Simulation summary

- tetragonal SrRuCoAs2 (I-4m2): DFT-r2SCAN E_f -0.68 eV per atom
- trigonal HgSe (P3221): DFT-HSE06 wavenumber of the lowest-lying optical phonon at the Brillouin zone centre (negative if imaginary) 28.83 1/cm
- trigonal In2GaAl3As6 (P3m1): DFT-HSE06 calculated bandgap 1.10 eV
- triclinic RbAsCl3F (P1), -1.5% biaxial strain in the (001) plane: DFT-PBEsol static dielectric constant ε_0 8.6
- K3LiO2 (Ibam): DFT-PBEsol wavenumber of the lowest-lying optical phonon at the Brillouin zone centre (negative if imaginary) 35.10 1/cm, ε_∞ (isotropic average) 3.155, mean long-wavelength refractive index 1.776
- CuAu-ordered CuInS2: PET-OMat-S (machine-learned potential) single-crystal elastic constant C44 34.89 GPa, ν_VRH 0.328, polycrystalline P-wave velocity 4.625 km s⁻¹, polycrystalline shear wave velocity 2.340 km s⁻¹, θ_D^el 279.8 K; vs experiment: CuInS2 (chalcopyrite, I-42d): Debye temperature 264 K
- ScTl2InCl6 (R3), +3% uniaxial strain along [1-100], other dimensions held: DFT-PBEsol calculated bandgap 2.76 eV
- orthorhombic Ca2Au3Ga (Pmm2), on the lattice of Ba2Au3Ga: DFT-PBEsol wavenumber of the lowest-lying optical phonon at the Brillouin zone centre (negative if imaginary) 17.38 1/cm
- orthorhombic TlCuHfSe3 (Cmcm): DFT-r2SCAN calculated bandgap 0.71 eV
- ZrAgGa5 (P4/mmm): DFT-HSE06 calculated bandgap 0.00 eV
- monoclinic YAlN2 (P2/m), on the lattice of ScAlN2: HISS calculated bandgap 1.83 eV
- monoclinic Y2Ni2CSi2 (C2/m), at 1.5 GPa: PET-OMat-S (machine-learned potential) (remark: without LO-TO splitting) highest phonon wavenumber at q = 0 (without LO–TO splitting) 784 1/cm